Relaxed structures from a DFT study of interstitial H in amorphous Sn-Zn oxide (Sn:Zn = 1:1)

They can include metastable forms and reference structures, such as a clean host or a free molecule. Learned potentials proposed many of the starting structures, and made any amorphous part.

A periodic cell (HO93Sn31Zn31, charge -1), relaxed in HSE06:
156
Lattice="12.3863 0 0 0 12.3863 0 0 0 12.3863" pbc="T T T"
Zn 10.24 1.552 0.005
O 6.65 1.149 0.149
Sn 7.909 7.734 0.422
O 1.632 11.324 0.393
Zn 0.15 0.191 0.546
Zn 3.058 1.012 0.553
O 1.678 4.923 0.57
O 8.689 5.907 0.718
O 8.442 9.729 0.684
O 9.002 0.245 0.825
Zn 1.804 7.125 0.774
O 5.927 8.554 0.951
O 5.941 5.757 1.085
Sn 0.635 3.275 1.227
Zn 3.429 4.086 1.154
O 10.798 8.14 1.313
Sn 10.308 10.136 1.416
O 11.649 1.839 1.551
O 11.146 4.863 1.68
Zn 7.422 4.848 1.817
Sn 4.624 7.221 1.808
Sn 2.952 10.442 1.807
O 2.66 2.431 1.898
O 11.482 11.604 1.917
O 3.913 12.156 1.906
Sn 7.686 1.34 1.953
O 2.937 8.403 2.013
O 6.854 11.491 1.988
O 8.29 3.206 2.193
O 3.622 5.532 2.426
O 0.888 6.855 2.497
Zn 6.698 9.528 2.497
O 7.781 7.912 2.638
Sn 11.304 6.713 2.787
Zn 9.887 4.019 2.917
Zn 10.892 0.689 3.071
O 6.062 1.518 3.12
O 0.983 3.844 3.226
O 9.589 10.003 3.307
O 1.686 10.581 3.327
O 4.908 10.005 3.394
Sn 5.302 12.034 3.361
O 8.917 0.744 3.501
Zn 1.931 5.552 3.521
O 9.545 5.943 3.573
Zn 1.473 8.594 3.627
O 6.784 5.203 3.732
Zn 2.841 2.018 3.778
O 5.206 7.266 3.751
O 10.707 2.611 4.046
Zn 4.748 5.281 4.027
O 11.914 8.372 4.009
Zn 8.388 11.321 4.01
H 7.183 4.414 4.223
Sn 7.936 6.992 4.418
O 3.817 0.336 4.588
O 4.251 3.287 4.578
O 11.946 5.58 4.573
Zn 1.063 11.889 4.569
O 1.097 1.61 4.837
O 6.692 11.642 4.786
O 11.438 11.716 4.821
Zn 8.974 2.127 4.889
Zn 5.932 2.325 4.93
Sn 12.28 3.496 4.854
O 2.799 8.347 4.963
Sn 10.715 9.589 4.953
Sn 4.758 8.738 5.082
O 3.023 5.513 5.224
O 7.567 3.34 5.251
O 6.866 8.514 5.442
O 9.757 7.785 5.529
O 9.2 10.659 5.876
Sn 10.959 6.228 6.213
O 10.748 4.085 6.282
Sn 3.591 3.929 6.371
Zn 2.492 7.112 6.414
O 4.537 10.354 6.373
O 1.754 11.951 6.536
Sn 3.983 12.347 6.545
Zn 7.265 12.38 6.493
O 5.703 1.141 6.61
O 9.137 1.099 6.606
O 1.069 3.562 6.55
Sn 7.453 4.945 6.714
Sn 10.582 11.994 6.675
O 11.596 10.022 6.837
O 3.209 1.942 6.902
Zn 7.759 9.55 6.852
O 11.637 1.325 7.026
Sn 1.248 1.509 6.98
O 5.556 4.108 7.021
O 0.441 6.441 7.048
O 4.412 7.762 7.022
Sn 10.253 2.746 7.709
O 2.007 8.925 7.712
Zn 0.988 10.576 7.802
O 2.878 4.944 7.878
O 8.403 3.67 7.993
O 10.131 6.285 7.96
O 7.428 11.236 7.974
Zn 5.884 2.404 8.102
Sn 3.928 9.512 8.181
Sn 0.896 4.808 8.305
O 7.236 6.184 8.387
Zn 10.348 9.556 8.426
O 3.784 11.659 8.437
Zn 5.464 6.939 8.492
O 8.565 8.783 8.548
O 10.352 11.55 8.615
Zn 0.69 7.847 8.698
O 11.804 3.464 8.853
O 1.395 1.247 9
Zn 8.524 0.23 9.183
O 5.598 8.872 9.2
Sn 8.849 6.906 9.332
O 9.656 1.891 9.4
O 4.449 2.506 9.397
O 11.48 8.502 9.541
Zn 3.263 0.83 9.602
O 1.084 6.262 9.625
Zn 7.283 10.108 9.596
O 7.003 1.768 9.673
Zn 3.549 4.219 9.661
O 4.651 5.779 9.796
O 0.83 10.841 9.793
O 1.676 3.79 10.004
Sn 8.357 3.317 10.101
O 3.279 9.114 10.076
O 9.255 5.146 10.317
Zn 11.345 11.421 10.337
Sn 0.364 2.293 10.437
O 8.498 11.424 10.656
O 6.708 3.961 11.037
O 9.263 7.824 11.144
O 11.567 0.769 11.168
Sn 5.519 2.198 11.153
Zn 0.859 5.285 11.241
O 6.638 7.287 11.213
Sn 1.911 10.022 11.239
Sn 4.978 8.782 11.33
O 6.205 10.368 11.278
O 4.097 0.799 11.353
Sn 5.495 5.554 11.532
Sn 11.296 8.211 11.52
O 11.569 6.281 11.726
O 11.902 3.66 11.769
O 9.241 3.123 11.939
O 4.406 3.798 11.943
O 0.952 8.403 11.927
O 11.062 10.174 11.894
O 1.365 1.844 12.176
Sn 10.216 4.903 12.157
O 4.01 7.057 12.197
Sn 7.472 11.505 12.325
O 3.644 9.943 12.361
